First-principles data

Calculations on Ga(CH3)3 on the clean Rh (111) face (coverage 1.01 per nm², reacted: split into GaCH3 (on Rh) and 2 × CH3 (on Rh), 2 Ga-C bonds opened) with r2SCAN+rVV10 yield a Σq_Bader over the original adsorbate atoms of 0.05 e and a Φ(with adsorbate) − Φ(without adsorbate) of -0.93 eV. With rev-vdW-DF2 on r2SCAN+rVV10 geometries, we obtain for the reaction Ge-O + H2O → Ge-OH + H-O of one molecule with one Ge-O bond in amorphous GeO2 (at one 1.76 Å bond picked as typical, with the attacked Ge bonded to 4 O, and the leaving O to 2 Ge at an angle of 126° to the bond) (remark: not checked against measurements; a learned potential made the glass; other bonds change too) an energy of the molecular precursor state relative to the gas-phase molecule plus the empty glass of -0.61 eV. Calculations on the band of the symmetric Mo-Cl stretch of Cl bonded to Mo (mixed with the motion of the slab's own bonds; one mode per cell) at the reacting site after the step Si-H* + MoCl5 → Si-MoCl4* + HCl on Si(100)-(2×1):H with one H bonded to each Si of every dimer (1.2 nm² supercell) with DFT-PBEsol (remark: the product may have lower forms) yield an average length of the stretching bonds of 2.239 Å. Calculations on the elementary step Ir(CH2CHCH)* → Ir* + CH2CHCH* on the Al/Ir-terminated IrAl(110) slab with rev-vdW-DF2 (remark: this method missed its lab check) yield an Ea from the adsorbed reactant of 1.24 eV. With DFT-HSE06, we obtain for wurtzite AlN with Zn on 8.33% of the cation sites and O on 8.33% of the anion sites (stress-free, one quasi-random Al44Zn4N44O4 cell, single domain) (remark: not checked against measurements) an e33 of 1.47 C m⁻², an e31 of -0.55 C m⁻², an e15 of -0.32 C m⁻² and a thin-film piezoelectric stress constant e31,f (clamped) of -0.99 C m⁻². Calculations on the reaction PH3(g) → PH2* + H* (dissociative adsorption; PH2 goes to the Si atom and H to the Ge atom) at two neighbouring rebonded atoms at a step's foot (bare Si and bare Ge) on Si(001)-(2×1) with SB steps having rebonded edges and H passivation away from the reaction site (surface cell area 4.73 nm²) with transition-state theory on RPBE//r2SCAN+rVV10 (remark: r2SCAN+rVV10 missed its lab check on barriers) yield a base-10 logarithm of the rate constant (s⁻¹) at 400 °C, with the adsorbed state as the initial state of 11.2, a base-10 logarithm of the rate constant (s⁻¹) at 600 °C, with the adsorbed state as the initial state of 11.5, a base-10 logarithm of the rate constant (s⁻¹) at 800 °C, with the adsorbed state as the initial state of 11.6 and a base-10 logarithm of the rate constant (s⁻¹) at 1000 °C, with the adsorbed state as the initial state of 11.7. Calculations on reacted HI (split into I (with no bond to the surface) and H (on O)) on amorphous Al2O3 with a surface OH density of 7.2 nm⁻² (0.90 nm⁻² coverage) with r2SCAN on r2SCAN+rVV10 geometries (remark: one small patch, and a learned potential made the glass; the surface is metastable, as it has a lower form; other products may be lower) yield an adsorbate-induced vacuum level shift relative to the adsorbate-free surface of 0.22 eV. Calculations on an O atom (bonded to 3 In at 2.04 to 2.13 Å) in amorphous InGaZnO_x (In/Ga/Zn molar ratio 2/2/1) (pristine, quenched model 4) with LAK on r2SCAN geometries (remark: such values missed their lab check; a learned potential made the glass) yield an electric quadrupole coupling constant C_Q of the O-17 nucleus of 3.62 MHz.